First-principles data

Formula  Space group  System  Functional  Remark  Defect formation enthalpy ΔHf [eV]
Ga2LaSr  P-1, No. 2  neutral point defect Sr(i), 32-atom supercell, elemental reference states  r2SCAN+SOC  doubtful: it includes the strain energy of another functional's geometry  2.00
Ti8Sn  I4/mmm  neutral Sn-on-Ti antisite (next to 2 Sn and 10 Ti), 27-atom cell, Sn-rich  BEEF-vdW  doubtful: it includes the strain energy of another functional's geometry  -0.40